Computed values

| Crystal | Case | Method | Remark | Result |
|---|---|---|---|---|
| amorphous Al$_{2}$O$_{3}$ with 7.2 OH/nm² | inhibitor layer of aniline (bound by aniline + OH* → C6H6N* + H2O), 1.11 nm² cell | HSE06-D3(BJ)//r²SCAN+rVV10 | r2SCAN+rVV10 missed its lab check on layers' densities and losses; one patch of a glass that a learned potential made; the slab has a lower form | reaction energy per added molecule (from 0 to 0.9 per nm²) -0.06 eV; reaction energy per added molecule (from 0.9 to 1.8 per nm²) 0.10 eV; reaction energy per added molecule (from 1.8 to 2.7 per nm²) 0.01 eV; reaction energy per added molecule (from 2.7 to 3.6 per nm²) 0.37 eV |
| amorphous InGaZnO4 | In atom (neighbours O at 1.99, 2.02, 2.07 and 2.23 Å; nearest metal Zn at 2.97 Å; 2.47 Å from the defect) at an O vacancy (charge +2; the missing O was bonded to 1 In, 1 Ga and 1 Zn; nearest metals Ga at 2.1 Å, Zn at 2.1 Å, In at 2.5 Å, Ga at 3.0 Å and Zn at 3.4 Å) | LAK on r²SCAN geometries | such values missed their lab check, which had only other elements; a learned potential made the glass | quadrupole coupling C_Q of ¹¹⁵In 379 MHz; field-gradient asymmetry η 0.86 |
| LaClBr + Cl⁺ + 2e⁻ channel in the electron ionization of gas-phase LaCl$_{2}$Br | - | CCSD(T)//ωB97X-D3(BJ) | not checked against measurements | thermochemical threshold energy at 0 K 18.19 eV |
| decomposition of adsorbed SiH(CH$_{3}$)$_{3}$ to adsorbed SiH(CH$_{3}$)$_{2}$ and adsorbed CH$_{3}$ on Ru(0001) with 11.8 preadsorbed Si atoms per nm² | 1.02 nm² cell | harmonic transition-state theory on RPBE//rev-vdW-DF2 | the barrier may be too high, as the path starts above the reactants' lowest state; counts from the reactant's rearranged layer; the top may be too high, as its layer is in a higher form than the reactant's; may be too fast, as any rise to the separated fragments isn't counted | log10 of the reaction probability per collision from the gas (300 °C) -20.4 |
| TaCl$_{5}$ adsorbed on the clean m-HfO$_{2}$($\bar{1}$11) surface | coverage 0.76 per nm², intact | rev-vdW-DF2//r²SCAN+rVV10 | not checked against measurements | adsorption energy (negative if bound) -2.95 eV |
| surface formed by adsorbing HBr on bare AlN(10$\bar{1}$0) at an areal density of 2.2 nm⁻² | 0.93 nm² cell | r²SCAN+rVV10 | - | mean Bader charge (added Br bonded to 1 Al) -0.81 e; mean Br-Al bond length (added Br bonded to 1 Al) 2.314 Å |
| NH$_{2}$* → NH* + H* on Mo(321) | - | harmonic transition-state theory on r²SCAN+rVV10//rev-vdW-DF2 | the same calculation in rev-vdW-DF2 missed its lab check on barriers | log10 of the forward rate constant in s⁻¹ (200 °C) 3.0; log10 of the forward rate constant in s⁻¹ (300 °C) 4.7; log10 of the forward rate constant in s⁻¹ (400 °C) 5.9; log10 of the backward rate constant in s⁻¹ (300 °C, per site at unit coverages) -0.6 |
| α-cristobalite SiO$_{2}$(101) with 4.9 single silanols per nm², in which 2.5 OH per nm² have been replaced by Cl | reaction OH(surface) + HCl(g) → Cl(surface) + H2O(g), 1.63 nm² cell | r²SCAN+rVV10 | not checked against measurements | mean reaction energy (from zero up to this coverage) 0.18 eV; mean reaction energy (from 1.2 per nm² up to this coverage) 0.18 eV |
| Si(100)-(2×1), with one H on each dimer atom | Cl atom (in ClOS; bonded to S) of reacted SOCl2 (split into ClOS (on Si) and Cl (on Si)), coverage 0.85 per nm² | HSE06 ΔSCF on r²SCAN+rVV10 geometries | not checked against measurements; other products may be lower; less sure, as electrons probably drifted into a level that the hole pulls down | core-level Cl 2p3/2 binding-energy shift (relative to Cl bonded to S in gaseous SOCl2) -1.99 eV |
| amorphous phase of In-Ga-Zn-O with 2:1:1 cation stoichiometry | In atom (bonded to 4 O and 1 H; to 5 O without the defect; 1.94 Å from the defect) at an O vacancy holding one H (charge +1; as H on metal; the missing O was bonded to 3 In and 1 Zn; nearest metals Zn at 1.9 Å, In at 2.1 Å, In at 2.5 Å, In at 2.6 Å and Zn at 3.5 Å) | DFT-r2SCAN | not checked against measurements; a learned potential made the glass; without the cell's charged background, about 0.2 eV higher per unit of positive charge; with the core hole its sign may differ | initial-state In 1s binding-energy shift (relative to its element's mean in the defect-free film) 0.44 eV; initial-state In 1s binding-energy shift (relative to the same atom without the defect) 0.47 eV |
| the gas-phase ion-pair formation e⁻ + NFCl2 → NFCl⁺ + Cl⁻ + e⁻ | - | CCSD(T)//ωB97X-D3(BJ) | not checked against measurements | thermochemical threshold energy at 0 K 8.63 eV |
| CHCHC adsorbed on C49 TiSi$_{2}$(021) with Si termination (a < c < b setting) | - | rev-vdW-DF2 | this method missed its lab check | formation energy (against CH4(g) and H2(g)) 3.03 eV |
| the gas-phase reaction HCl + cyclo[NHSiH2NHSiH2] → NH2SiH2NHSiH2Cl | second reactant: a molecular model of a silazane ring of two Si; surface modeled: silicon nitride | transition-state theory with Eckart tunneling on CCSD(T)//ωB97X-D3(BJ) | not checked against measurements; a structure keeps a stray imaginary mode | log10 of the rate constant in cm³ molecule⁻¹ s⁻¹ (100 °C, high-pressure limit) -17.9; log10 of the rate constant in cm³ molecule⁻¹ s⁻¹ (200 °C, high-pressure limit) -16.9; log10 of the rate constant in cm³ molecule⁻¹ s⁻¹ (300 °C, high-pressure limit) -16.3; log10 of the rate constant in cm³ molecule⁻¹ s⁻¹ (400 °C, high-pressure limit) -15.9 |
| aqueous conversion of [Ni(C2H4N4)(OH)(H2O)4]⁺ (octahedral, triplet, ligand bound by 1 ring N, protonated at ring N) to [Ni(C2H3N4)(H2O)5]⁺ (octahedral, triplet, ligand bound by 1 ring N) | balanced by liquid water; ligand, in any protonation state: 3-amino-1,2,4-triazole | ωB97M-V/SMD//B3LYP-D4 with no outer waters | not checked against measurements | standard Gibbs energy change at 25 °C -2.5 kJ/mol |
| NH$_{3}$/Cu(111) adsorption system | - | rev-vdW-DF2 | this method missed its lab check | adsorption energy (negative if bound) -0.68 eV |
| an adlayer of cod on Si-terminated PtSi(011) (axes b < a < c) | 1.58 nm² cell, cod: 1,5-cyclooctadiene | rev-vdW-DF2 | lies above a mixture of thinner and denser layers in rev-vdW-DF2 | work function (1.3 per nm²) 4.42 eV; mean Bader charge per adsorbate (1.3 per nm²) -1.10 e |
| an extra Al atom in amorphous La2O3 | charge +3, Fermi level at mid-gap, mean over cells' lowest sites | PBEsol on r²SCAN geometries | not checked against measurements; a learned potential made the glass; the glass settled further in some cells; this method may prefer other sites | solution energy (against bulk Al) -4.64 eV; solution energy (against a free Al atom) -8.45 eV |
| gaseous SrS | name: strontium monosulfide | ωB97X-D3(BJ) | - | Sr-S distance 2.403 Å |
| clean TiN(100) | surface Ti atom (bonded to 5 N, and to O of the adsorbate; 0.3 Å above the adsorbate-free surface's top heavy atom; one of 4 alike) beside intact adsorbed RuO4, coverage 0.86 per nm² | r²SCAN ΔSCF on r²SCAN+rVV10 geometries | its lab check passed, but had no case like this; partly dissociated, with a bond stretched by over 18%; its calibration, in a metal, may not carry over | core-level Ti 2p3/2 binding energy (from the Fermi level, calibrated to one measured line) 455.26 eV |
| the reaction Rh(hfac)(CO)2(g) + 5/4 N2H4(g) → Rh(s) + CF3CHO(g) + 2 HCN(g) + 3 CO(g) + 1/4 N2(g) + 3 HF(g) | hfac: hexafluoroacetylacetonate | rev-vdW-DF2 | this method missed its lab check, putting depositions too far uphill | electronic reaction energy 3.43 eV; reaction free energy with each gas at 1 bar (200 °C) -2.42 eV; reaction free energy with each gas at 1 bar (300 °C) -3.51 eV; reaction free energy with each gas at 1 bar (400 °C) -4.60 eV |
| aqueous GeH(OH)2-GeH3 | before any attack on the bond shown by the dash | ωB97M-V/SMD//B3LYP-D4 | - | Ge-Ge Wiberg bond order (bond to the leaving group) 0.94; intrinsic atomic orbital charge on the central Ge 1.05 e; intrinsic atomic orbital charge on the leaving Ge 0.25 e; HOMO energy -9.793 eV; LUMO energy (may be a diffuse state) 1.009 eV |
| the reaction SiI3N(C(CH3)(NCH(CH3)2))(CH(CH3)2)* → iPr-amd* + SiI3* on Ni/Si-terminated NiSi(111) | iPr-amd: N,N'-diisopropylacetamidinate | harmonic transition-state theory on optB88-vdW//rev-vdW-DF2 | the same calculation in rev-vdW-DF2 missed its lab check on barriers; a lower, chelated state may have been missed; only an estimate, as no saddle converged | log10 of the forward rate constant in s⁻¹ (200 °C) 13.0; log10 of the forward rate constant in s⁻¹ (300 °C) 13.1; log10 of the forward rate constant in s⁻¹ (400 °C) 13.1 |
| gas-phase ion-pair formation e⁻ + TiCl3(StBu) → TiCl3⁻ + StBu⁺ (rearranged) + e⁻ | - | r²SCAN-D4//ωB97X-D3(BJ) | not checked against measurements | thermochemical threshold energy at 0 K 7.38 eV |
| amorphous phase of In-Ga-Zn-O with 4:1:1 cation stoichiometry | O atom (bonded to 3 In and 1 Zn; to 2 In and 1 Zn without the defect; 3.86 Å from the defect) at an O vacancy holding one H (charge +1; as H on metal; the missing O was bonded to 3 In and 1 Zn; nearest metals Zn at 1.9 Å, In at 2.1 Å, In at 2.2 Å, In at 2.4 Å and In at 3.6 Å) | DFT-r2SCAN | not checked against measurements; a learned potential made the glass; without the cell's charged background, about 0.2 eV higher per unit of positive charge; with the core hole its sign may differ | initial-state O 1s binding-energy shift (relative to its element's mean in the defect-free film) -0.20 eV; initial-state O 1s binding-energy shift (relative to the same atom without the defect) 0.25 eV |
| monoclinic (P21/c) ZrO$_{2}$ with Al on 6.25% and Ge on 3.12% of cation sites and compensating vacancies on 1.56% of O sites | stress-free, one quasi-random Zr29Al2GeO63 cell | DFT-HSE06 | - | mean static permittivity (at fixed strain) 19.2; lowest principal static permittivity (at fixed strain) 16.9; middle principal static permittivity (at fixed strain) 19.6; highest principal static permittivity (at fixed strain) 21.2 |
| tetragonal (P42/nmc) Hf0.5Zr0.5O2 with Nb on 12.5% of the cation sites and N on 6.25% of the anion sites | stress-free, one quasi-random Hf14Zr14Nb4O60N4 cell | DFT-HSE06 | not checked against measurements; the tetragonal cell is distorted, and is tetragonal only on average | mean optical permittivity 4.88 |
| amorphous Si$_{3}$N$_{4}$ with surface densities of 4.3 NH$_{2}$ and 4.3 NH per nm² | reaction Mo(CO)6 → MoC6O6(NH2)* (in which the surface's Si-N bond parts, with what it took from the surface in brackets) at a full inhibitor layer of butylamine (bound by BuNH2 → C4H11N*; 1.7 per nm²), 1.16 nm² cell, gas at 10 Pa | transition-state theory on optB88-vdW//r²SCAN+rVV10 | not checked against measurements; its edge-sharing tetrahedra may be unusually reactive; one patch of a glass that a learned potential made; the slab has a lower form; with estimated vibrations | log10 of the rate constant of the reaction from the adsorbed state in s⁻¹ (250 °C) -1.6 |
| titanium impurity at the Σ5 (210)[001] symmetric tilt boundary in fcc iridium | substituting for Ir, 1.21 solute atoms per nm² | r²SCAN + Landauer transport | this method missed its lab check on pure metals' clean boundaries; may not be converged | specific resistance added to the clean boundary's 0.085 fΩ m²; specific resistance 0.541 fΩ m²; mean electron reflection probability 52.6 %; Landauer conductance per area 0.9726 ×10¹⁵ S/m² |
| amorphous phase of In-Ga-Zn-O with 1:3:2 cation stoichiometry | O atom (neighbours Ga at 1.85 Å (which has 4 O), Ga at 1.87 Å (3 O), In at 2.19 Å (5 O); 2.65 Å from the defect) at an O vacancy (charge +1; the missing O was bonded to 3 In and 1 Ga; nearest metals Ga at 1.8 Å, In at 2.4 Å, In at 2.5 Å, In at 2.6 Å and Zn at 3.0 Å) | HSE06 on r²SCAN geometries | a learned potential made the glass; this form is never the stable one in HSE06 | net s spin on the atom (in its PAW sphere) 0.008 electrons; net p spin on the atom (in its PAW sphere) 0.042 electrons |
| a 2-atom Pd cluster on W(110) | lowest form found, unreacted with the surface | r²SCAN+rVV10 | this method missed its lab check; this method wrongly makes the bulk metal magnetic | energy per atom relative to the bulk metal -0.64 eV |
| bare Co(0001) substrate | ordered monolayer of the amine C12H27N (R-NH2 → RNH2*, R = dodecyl), 3.81 molecules per nm², 1 per cell | rev-vdW-DF2 | this kind of calculation missed its lab check | monolayer thickness (from the uncoated surface's top atom to the molecules', not counting H) 11.5 Å |
| amorphous phase of In-Ga-Zn-O with 1:4:1 cation stoichiometry | O atom (bonded to 2 Ga and 1 Zn; 2.45 Å from the defect) at an O vacancy (charge 0; the missing O was bonded to 3 Ga; nearest metals Ga at 1.4 Å, Ga at 1.6 Å, Ga at 2.1 Å, Ga at 2.8 Å and Ga at 3.4 Å) | DFT-r2SCAN | not checked against measurements; a learned potential made the glass; with the core hole its sign may differ | initial-state O 1s binding-energy shift (relative to its element's mean in the defect-free film) -0.54 eV; initial-state O 1s binding-energy shift (relative to the same atom without the defect) 0.13 eV |